{"compound": "VCr₂Mn₃", "space_group": "P4/mmm", "method": "r2SCAN meta-GGA", "cell volume per atom [Å^3/atom]": 11}
{"compound": "Sc₄Se₃STe₂", "space_group": "Cm", "method": "rVV10", "remark": "doubtful: the gap is so narrow that the bands may be inverted", "direction-averaged hole mass mh (harmonic mean) [m₀]": 0.435}
{"compound": "W₂Co₂NiRh", "space_group": "C2", "method": "BEEF-vdW", "remark": "doubtful: it includes the strain energy of another functional's geometry", "E_f [eV/atom]": 0.0}
{"compound": "SrRh₆SiAs₃", "space_group": "P-6m2", "system": "neutral arsenic self-interstitial (Asᵢ), 33-site supercell", "method": "HSE06 hybrid DFT", "DOS near EF (about ±0.4 eV) [states/eV per atom]": 0.331}
{"compound": "Sc₆Au₅Ag", "system": "(010)-cut slab, ~7 Å slab cut parallel to {110} of the cubic parent structure, with Pd occupying the outermost Au sites", "method": "r2SCAN meta-GGA", "remark": "doubtful", "DOS near EF (about ±0.2 eV) [states/eV per atom]": 0.585}
{"compound": "La₂OS₂", "space_group": "Ibam", "method": "DD-RSH-CAM", "theoretical widest gap in the density of states around EF [eV]": 2.271, "theoretical E_gap (HOMO-LUMO) [eV]": 2.271}
{"compound": "ZrInTe(100) slab", "space_group": "I4/mmm", "system": "slab thickness = 8.0 Å", "method": "GAM", "work function Φ [eV]": 4.2}
{"compound": "BaScAuSe₃(010) slab", "space_group": "P2₁/m", "system": "slab thickness = 6.1 Å", "method": "r2SCAN meta-GGA", "conduction band minimum below the vacuum level [eV]": 3.4}